According to PBEsol, trigonal Sn₂GeSeTe₂ (P3m1, no. 156) has a hole effective mass m_h* harmonically averaged over directions of 0.169 m_e.

According to PBE+D3(BJ), monoclinic PtSnS₄ (P2/m, no. 10) has a hole effective mass m_h* harmonically averaged over directions of 0.496 m_e.